DFT results

Crystal & Symmetry & Functional & Free-carrier plasma frequency [eV] & Fermi-surface rms average of vF [×10⁵ m/s] & Product of resistivity and mean free path [×10⁻¹⁶ Ω m²] & ωp,min [eV] & ħω_p (max) [eV] & ρλ along the most favorable axis [×10⁻¹⁶ Ω m²] \\
\hline
YNiAs2 & P4/nmm & r2SCAN & 4.11 & 3.76 & 13.3 & 2.68 & 4.67 & 10.4 \\